Computed values

1. gas-phase reaction Si(CH3)3(OCH3) + cyclo[OSiH2OSiH2OSiH2OSiH2] → Si(CH3)3(OSiH2OSiH2OSiH2OSiH2OCH3), second reactant: a molecular model of a siloxane ring of four Si; surface modeled: silica: PBE0-D3(BJ)//ωB97X-D3(BJ) (remark: not checked against measurements) reaction enthalpy ΔHr (298 K) -29.2 kJ/mol
2. gas-phase reaction Al(C2H5)2(CH3O) → AlH(C2H5)(CH3O) + C2H4: r2SCAN-D4//PBE0-D3(BJ) (remark: the same calculation in ωB97M-V missed its lab check) heat of reaction, ΔH, at 298 K 126.5 kJ/mol
3. bimolecular oxidative-addition reaction between MoCl4(g) and N2H4(g) producing Mo(NH2)2Cl4(g): CCSD(T)//ωB97X-D3(BJ) (remark: the same calculation in ωB97M-V missed its lab check on transition metals' reaction enthalpies; the path may end in a higher isomer of the product) reaction enthalpy ΔHr (298 K) -110.9 kJ/mol
4. gas-phase reaction ZnEt2 + H2O → ZnEt(OH) + C2H6: ωB97M-V//PBE0-D3(BJ) (remark: not checked against measurements) ΔrH(298 K) -75.8 kJ/mol, reaction free energy at 298 K and 1 bar -78 kJ/mol, reaction free energy at 500 K and 1 bar -79 kJ/mol, reaction free energy at 700 K and 1 bar -81 kJ/mol
5. gas-phase reaction CH3NNH → CH3 + NHN: CCSD(T)//PBE0-D3(BJ) heat of reaction, ΔH, at 298 K 215.1 kJ/mol
6. gas-phase reaction TaH3Cp2 → TaH2Cp2 + H: PBE0-D3(BJ) (remark: not checked against measurements) heat of reaction, ΔH, at 298 K 258.9 kJ/mol, ΔrS(298 K, 1 bar) 122 J/(mol K)
7. gas-phase oxidative addition WCp2 + HCl → WHCp2Cl: PW6B95-D3(BJ)//ωB97X-D3(BJ) (remark: the same calculation in ωB97M-V missed its lab check on transition metals' reaction enthalpies; strong spin-orbit coupling is left out) reaction enthalpy ΔHr (298 K) -229.4 kJ/mol
8. gas-phase reaction Al(NEtMe)3 + H2S → Al(NEtMe)2(SH) + HNEtMe: CCSD(T)//PBE0-D3(BJ) (remark: not checked against measurements) ΔrH(298 K) -30.3 kJ/mol
9. gas-phase reaction WOF → WF + O: CCSD(T)//PBE0-D3(BJ) (remark: not checked against measurements) heat of reaction, ΔH, at 298 K 753.4 kJ/mol
10. gas-phase reaction AlH2(acac) → AlH2 + acac, acac: acetylacetonate: PBE0-D3(BJ) (remark: not checked against measurements) heat of reaction, ΔH, at 298 K 557.0 kJ/mol, ΔrS(298 K, 1 bar) 198 J/(mol K)
11. gas-phase reaction Al(CH3CH(CH2)CH3)2Br → AlH(CH3CH(CH2)CH3)Br + CH3C(CH2)CH3: ωB97M-V//PBE0-D3(BJ) (remark: this method missed its lab check) heat of reaction, ΔH, at 298 K 111.7 kJ/mol
12. gas-phase reaction HCOOH → HCO + OH: r2SCAN+rVV10//PBE0-D3(BJ) (remark: not checked against measurements) heat of reaction, ΔH, at 298 K 448.8 kJ/mol